r2SCAN run on Ca5Zn2Sb (space group Fmmm, no. 69), neutral vacancy on the Ca sublattice (14-fold site), pure-element reservoirs, 32-atom supercell finished: defect formation enthalpy ΔHf = 0.75 eV